DFT results

Crystal  Symmetry  Functional  Remark  Heat of formation [eV/atom]
orthorhombic tin silicide (Sn2Si)  Imma, orthorhombic  PBEsol  -  0.11
cubic ScCo4Zn intermetallic  F-43m, cubic  HSE06  -  -0.25
Cs2LiGaF6  Fm-3m  SevenNet-0 (machine-learned potential)  -  -2.75
hexagonal HfZrCN  P-6m2, hexagonal  mBEEF  doubtful: it includes the strain energy of another functional's geometry  -1.30
tetragonal calcium silver arsenide (CaAgAs)  I4/mmm, tetragonal  PBEsol  -  -0.65
rhombohedral Cd4ZnSeTe4  R3m, rhombohedral  LAK  doubtful: it includes the strain energy of another functional's geometry  -0.63
tetragonal MgMnPd4Au2N2  I4/mmm, tetragonal  r2SCAN  not the ground state  -0.21
orthorhombic scandium titanium boride (ScTiB4)  Immm, orthorhombic  SevenNet-l3i5 (machine-learned potential)  -  -0.97